At the LAK on r²SCAN geometries level, a Zn atom (with a share of the trapped electrons; neighbours O at 1.91, 2.00 and 2.12 Å; nearest metal In at 2.63 Å; 4.03 Å from the defect) at interstitial H (charge -1; as a hydroxyl; nearest metals Zn at 2.4 Å, In at 2.7 Å, Ga at 3.0 Å, Zn at 3.4 Å and Zn at 4.0 Å) in amorphous InGaZnO4 of low density (4.75 g/cm³) (remark: such values missed their lab check; a learned potential made the glass; metals trap two of the electrons, and in HSE06 such forms are almost never as stable as charge +1; includes a lasting rearrangement of the glass) shows a nuclear quadrupole coupling constant C_Q of ⁶⁷Zn of -19.1 MHz and an electric-field-gradient (EFG) asymmetry η of 0.79.